Calculated properties

BEEF-vdW predicts that a (100)-oriented Zn₂Cd₃SeTe₄ surface (space group I4̄m2) (4.4 Å film) has an electron affinity (EA) of 3.90 eV.

TM gives LaNiSi₂ (lanthanum nickel silicide) (space group R3̄m) (remark: doubtful: it includes the strain energy of another functional's geometry) a formation energy from the elements of -0.86 eV per atom.

DFT-HSE06 predicts that the (100) face of EuIr₂Si₂ (europium iridium silicide) (space group I4/mmm) (6.1 Å film) (remark: doubtful: it includes the strain energy of another functional's geometry) has a surface formation energy of 1.91 J/m^2.

DFT-PBEsol predicts that the neutral point defect V_Al in YAu₂GaAl intermetallic (space group P4/nmm) (30-atom cell) has an average DOS within approximately ±0.4 eV of the Fermi level of 0.507 states/eV per atom.

DFT-HSE06 gives the (100) face of Pd₇In intermetallic (space group I4/mmm) (5.9 Å film) an electron work function of 4.89 eV.

SevenNet-0 (machine-learned potential) predicts that the (101) surface of Ruddlesden-Popper Sr3Fe2O6 (space group I4/mmm) (3.7 Å film) (remark: not the ground state) has a surface formation energy of 0.71 J/m^2.

DFT-r2SCAN predicts that the neutral point defect V_Zr (11-fold site) in Zr₂Ni₃Sn₂ intermetallic (space group R3m) (28-atom cell) has an average DOS within approximately ±0.4 eV of the Fermi level of 0.564 states/eV per atom.

r²SCAN+SOC predicts that the (110) surface of Ir4CuAl5 (space group P4/mmm) (6.3 Å film) has an average DOS within approximately ±0.2 eV of the Fermi level of 0.483 states/eV per atom.